rock-salt TaC (Fm-3m), dilute Ca solute on Ta's site by r²SCAN (remark: with a chemical potential of -1.38 eV for the replaced atom) -> heat of solution from its element 0.17 eV
Pd₃S (No. 63), isolated In solute atom by r²SCAN (remark: it replaces Pd; with a chemical potential of -0.06 eV for the replaced atom) -> heat of solution from its element -0.37 eV